Simulation summary

- SiB₃ (010) with a Ge (100) overlayer, lattice match 2: r2SCAN+rVV10 with HSE06 band edges valence band lineup (film measured from the substrate) 1.20 eV, conduction band lineup (film measured from the substrate) -0.317 eV